First-principles data

[DFT (LDA)] Nb3TaCN3 (P4mm), point defect Ti_Ta, 1 in 4: near-Fermi-level density of states (DOS, window half-width ≈ 0.4 eV) = 0.406 states/eV per atom
[rigid-ion Morse (force field)] (100)-oriented ZnMgO2 surface (Ama2), 11.5 Å film: surface formation energy = 1.34 J/m^2